First-principles data

Calculations on AsP3 in R3 with AFQMC yield a cohesive energy per atom of 3.246 eV/atom.
With DFT-r2SCAN, we obtain for orthorhombic Ba3Sr in Pmm2, no. 25 a formation energy of 0.03 eV/atom.
Calculations on orthorhombic magnesium gallium oxide in Cmcm, no. 63 with r²SCAN+D4 yield a minimum optical phonon frequency ω_min at the Γ point (imaginary modes negative) of 56.82 cm^-1, an average ε∞ of 3.784 and a polarization-averaged long-wavelength refractive index of 1.945. In experiments on MgGa2O4 (spinel, Fd-3m), the refractive index is 1.869 (single crystal, at 800 nm, ellipsometry).
Calculations on TaW4Ti in Cmm2 with EAM (force field) yield a bulk elastic modulus of 233 GPa.